the aqueous cleavage of the Si-C bond of Si(OH)2F-CH2SiH3 (a cluster model of SiC or SiCO) by water (helped by NH3), 3 further explicit waters, etchant at 1 mol/L, associative path; ωB97M-V/SMD//B3LYP-D4 (remark: this method missed its lab check; the change with temperature is unreliable); largest free energy barrier at 80 °C measured from the reactants or any preceding minimum 138.9 kJ mol⁻¹; log10 of the per-bond transition state theory rate in s⁻¹ at 80 °C in 1 M etchant -7.7
aqueous cleavage of the Ge-N bond of Ge(OH)3-NHGeH3 (a cluster model of germanium oxynitride) by water, pure water, 3 explicit water molecules added, via the associative pathway; ωB97M-V/SMD//B3LYP-D4 (remark: this method missed its lab check; the change with temperature is unreliable); largest free energy barrier at 80 °C measured from the reactants or any preceding minimum 64.6 kJ mol⁻¹; log10(k_Eyring/s⁻¹) per bond at 80 °C in pure water 3.3; largest free energy barrier at 160 °C measured from the reactants or any preceding minimum 80.2 kJ mol⁻¹; log10(k_Eyring/s⁻¹) per bond at 160 °C in pure water 3.3
aqueous Ga(NH2)2(NH3)-NHGa(NH2)2(NH3) + HF + H3O⁺ reaction (Ga–N cleavage, GaN cluster model), route starting with metal binding of the new group, in 1 M pre-associated etchant with 3 extra explicit solvent waters; ωB97M-V/SMD//B3LYP-D4 (remark: this method missed its lab check; the change with temperature is unreliable; the metal has fewer neighbors than in many solids, so may react far more easily than its film; the metal may hold too few waters; ωB97M-V's barriers on metals are below measured ones; forms with a further bridge, which can be much lower, were left out); largest free energy barrier at 80 °C measured from the reactants or any preceding minimum 66.9 kJ mol⁻¹; decadic logarithm of the Eyring–Polanyi rate per bond in s⁻¹ at 80 °C with the pre-formed etchant complex at 1 mol dm⁻³ 3.0
Si-C bond oxidation of Si(OH)2F-CH2SiH3 (cluster model for SiC or SiCO) by aqueous peroxyacetic acid, 3 extra explicit H2O, [etchant] = 1 M, multistep oxidation pathway; ωB97M-V/SMD//B3LYP-D4 (remark: this method missed its lab check; the change with temperature is unreliable; probably too high, as this functional overestimates saddles with a long O-O bond); largest free energy barrier at 80 °C measured from the reactants or any preceding minimum 163.2 kJ mol⁻¹; log10 of the per-bond transition state theory rate in s⁻¹ at 80 °C in 1 M etchant -11.3
aqueous oxidation of the Ge-Ge bond of Ge(OGeH3)(GeH3)2-GeH3 (a cluster model of germanium under its native oxide) by H2O2, etchant conc. 1 M, single-step oxidation, 3 added explicit H₂O; ωB97M-V/SMD//B3LYP-D4 (remark: this method missed its lab check; the change with temperature is unreliable; ωB97M-V's barriers for Ge and SiGe are far above those from measured etch rates); largest free energy barrier at 80 °C measured from the reactants or any preceding minimum 158.9 kJ mol⁻¹; log10 of the per-bond transition state theory rate in s⁻¹ at 80 °C in 1 M etchant -10.6
Si–N bond cleavage in Si(NH2)3-NH2 (silicon nitride cluster model) via acid hydrolysis with aqueous H3O⁺, 1 further explicit water, etchant at 1 mol/L, associative path; ωB97M-V/SMD//B3LYP-D4 (remark: this method missed its lab check; the change with temperature is unreliable; with so few waters the barrier may be far off; ωB97M-V's Si-N barriers are far below those from measured etch rates); largest free energy barrier at 80 °C measured from the reactants or any preceding minimum 34.3 kJ mol⁻¹; log10 of the per-bond transition state theory rate in s⁻¹ at 80 °C in 1 M etchant 7.8; largest free energy barrier at 160 °C measured from the reactants or any preceding minimum 37.3 kJ mol⁻¹; log10 of the per-bond transition state theory rate in s⁻¹ at 160 °C in 1 M etchant 8.5
Si-O cleavage by aqueous HO2⁻ (O-O bond preserved) in a Si(OSiH3)2F-OSiH3 cluster representing SiO2, plus 3 explicit H2O, etchant conc. 1 M, proceeding associatively; ωB97M-V/SMD//B3LYP-D4 (remark: this method missed its lab check; the change with temperature is unreliable; another of the molecules may react from a side branch more easily); largest free energy barrier at 80 °C measured from the reactants or any preceding minimum 68.4 kJ mol⁻¹; log10 of the per-bond transition state theory rate in s⁻¹ at 80 °C in 1 M etchant 2.8
the aqueous oxidation of the Ge-Si bond of Ge(OSiH3)3-SiH3 (a cluster model of SiGe under its native oxide) by HO2⁻, 3 further explicit waters, etchant at 1 mol/L, multistep oxidation; ωB97M-V/SMD//B3LYP-D4 (remark: this method missed its lab check; the change with temperature is unreliable; another path, with a much lower barrier, may be taken instead; ωB97M-V's barriers for Ge and SiGe are far above those from measured etch rates); effective activation Gibbs energy at 80 °C (maximum rise above the lowest preceding minimum, reactants and off-path minima included) 64.7 kJ mol⁻¹; log10 of the per-bond transition state theory rate in s⁻¹ at 80 °C in 1 M etchant 3.3
cleavage of the Ti–O bond by HF in water for the Ti(OH)3-OTi(OH)3 cluster model of TiO2, 2 additional explicit water molecules, 1 M etchant, pathway in which the metal first binds the incoming group; ωB97M-V/SMD//B3LYP-D4 (remark: this method missed its lab check; the change with temperature is unreliable; the metal has fewer neighbors than in many solids, so may react far more easily than its film; the metal may hold too few waters; ωB97M-V's barriers on metals are below measured ones; forms with a further bridge, which can be much lower, were left out); largest free energy barrier at 80 °C measured from the reactants or any preceding minimum 55.0 kJ mol⁻¹; log10 of the per-bond transition state theory rate in s⁻¹ at 80 °C in 1 M etchant 4.7
aqueous reaction of the HF2⁻ ion with TiF3-NHTi(OH)3 (a model cluster for the oxidised surface of titanium nitride) that breaks the Ti–N bond, 3 additional explicit water molecules, 1 M etchant, pathway in which the metal first binds the incoming group; ωB97M-V/SMD//B3LYP-D4 (remark: this method missed its lab check; the change with temperature is unreliable; the metal has fewer neighbors than in many solids, so may react far more easily than its film; the metal may hold too few waters; ωB97M-V's barriers on metals are below measured ones; forms with a further bridge, which can be much lower, were left out); largest free energy barrier at 80 °C measured from the reactants or any preceding minimum 49.6 kJ mol⁻¹; log10 of the per-bond transition state theory rate in s⁻¹ at 80 °C in 1 M etchant 5.5
aqueous cleavage of the Si-H bond of SiH(NH2)2-H (a cluster model of hydrogen-rich nitride or polysilazane) by HF, plus 3 explicit H2O, etchant conc. 1 M, proceeding associatively; ωB97M-V/SMD//B3LYP-D4 (remark: this method missed its lab check; the change with temperature is unreliable; probably overstates the barrier, as another protonated group would leave first); largest free energy barrier at 80 °C measured from the reactants or any preceding minimum 83.5 kJ mol⁻¹; log10 of the per-bond transition state theory rate in s⁻¹ at 80 °C in 1 M etchant 0.5
cleavage of the Si–O bond by H3PO4 in water for the Si(OH)3-OSiH3 cluster model of SiO2, no further explicit waters, etchant at 1 mol/L, associative path; ωB97M-V/SMD//B3LYP-D4 (remark: this method missed its lab check; the change with temperature is unreliable); largest free energy barrier at 80 °C measured from the reactants or any preceding minimum 89.5 kJ mol⁻¹; log10 of the per-bond transition state theory rate in s⁻¹ at 80 °C in 1 M etchant -0.4; largest free energy barrier at 160 °C measured from the reactants or any preceding minimum 105.3 kJ mol⁻¹; log10 of the per-bond transition state theory rate in s⁻¹ at 160 °C in 1 M etchant 0.3
HF-assisted oxidation by H2O2 in water of the Si-Ge bond in a SiH(GeH3)2-GeH3 cluster representing SiGe, 3 additional explicit water molecules, 1 M preassociated etchant, stepwise oxidation; ωB97M-V/SMD//B3LYP-D4 (remark: this method missed its lab check; the change with temperature is unreliable; ωB97M-V's barriers for Ge and SiGe are far above those from measured etch rates); largest free energy barrier at 80 °C measured from the reactants or any preceding minimum 148.6 kJ mol⁻¹; decadic logarithm of the Eyring–Polanyi rate per bond in s⁻¹ at 80 °C with the pre-formed etchant complex at 1 mol dm⁻³ -9.1
reaction of H3O⁺(aq) with the Y2O3 model cluster Y(OH)2(H2O)-OY(OH)2(H2O) that hydrolyzes the Y–O bond, 3 additional explicit water molecules, 1 M etchant, hydrolysis; ωB97M-V/SMD//B3LYP-D4 (remark: this method missed its lab check; the change with temperature is unreliable; the metal has fewer neighbors than in many solids, so may react far more easily than its film; the metal may hold too few waters; ωB97M-V's barriers on metals are below measured ones; forms with a further bridge, which can be much lower, were left out); largest free energy barrier at 80 °C measured from the reactants or any preceding minimum 46.3 kJ mol⁻¹; log10 of the per-bond transition state theory rate in s⁻¹ at 80 °C in 1 M etchant 6.0; largest free energy barrier at 160 °C measured from the reactants or any preceding minimum 49.2 kJ mol⁻¹; log10 of the per-bond transition state theory rate in s⁻¹ at 160 °C in 1 M etchant 7.0